Simulation summary

[rev-vdW-DF2] HfCp2(NH)Cl2 adsorbed on Hf/N-terminated HfN(100): maximum Hf–Cl bond distance in the adsorbate = 2.63 Å, d_Hf–N of the adsorbed species = 1.96 Å